Calculated properties

WSi2Ru (space group Fm-3m) / PET-OMAD-S (machine-learned potential) / VRH shear modulus G 67.52 GPa / modulus of elasticity (Hill average) 185.3 GPa / elastic tensor component C11 342.8 GPa / elastic tensor component C12 190.8 GPa / elastic tensor component C44 62.40 GPa / Hill-averaged Poisson ratio 0.372
antifluorite GeMg2, at 4.5 GPa / DFT-PBEsol / VRH shear modulus G 49.47 GPa / modulus of elasticity (Hill average) 120.2 GPa / elastic tensor component C11 135.8 GPa / elastic tensor component C12 37.71 GPa / elastic tensor component C44 49.77 GPa / Hill-averaged Poisson ratio 0.215 [experiment: GeMg2 (Fm-3m) at ambient pressure: shear modulus 46.8 GPa (Voigt average from measured stiffnesses), C11 118 GPa (single crystal, 298 K, adiabatic), C12 23 GPa (single crystal, 298 K, adiabatic), C44 47 GPa (single crystal, 298 K, adiabatic)]